Li2HgGeO4 in Pmn21 by r2SCAN meta-GGA → mean atomic volume 12 Å3/atom
TbCu2Si2 in I4/mmm by r2SCAN meta-GGA → mean atomic volume 16 Å3/atom